We ran transition-state theory on PBEsol on a single Hf adatom at a B step (with a triangular microfacet) of Rh(111) (remark: the same calculation in r2SCAN+rVV10 missed its lab check on barriers) and found that its rate per path of descending the step by a hop (25 °C) is 5e-07 s⁻¹, its rate per path of descending the step by a hop (100 °C) is 0.0026 s⁻¹, its rate per path of descending the step by a hop (250 °C) is 47 s⁻¹ and its rate per path of descending the step by a hop (400 °C) is 11000 s⁻¹.
When an O atom (bonded to 4 In; 3.83 Å from the defect) at interstitial H (charge +1; as a hydroxyl; nearest metals In at 2.5 Å, In at 2.6 Å, In at 2.6 Å, In at 3.0 Å and In at 3.4 Å) in amorphous In₂O₃ (a-In₂O₃) is calculated with r2SCAN meta-GGA (remark: not checked against measurements; a learned potential made the glass; without the cell's charged background, about 0.2 eV higher per unit of positive charge; with the core hole its sign may differ), the initial-state O 1s binding-energy shift (relative to its element's mean in the defect-free film) is 0.50 eV and the initial-state O 1s binding-energy shift (relative to the same atom without the defect) is 0.06 eV.
When the reaction ZrCl2* → ZrCl* + Cl* on Al-terminated D023-ZrAl3(110) is calculated with RPBE//rev-vdW-DF2, the activation barrier from the adsorbed reactant is 0.65 eV.
When polar orthorhombic (Pca21) Hf0.5Zr0.5O2 with Sr on 3.12% of the cation sites and compensating vacancies on 1.56% of the O sites ((111) film at +3% biaxial strain, one quasi-random Zr16Hf15SrO63 cell) is calculated with r²SCAN+rVV10 (remark: not checked against measurements), the theoretical band gap (counting any defect levels) is 4.0 eV.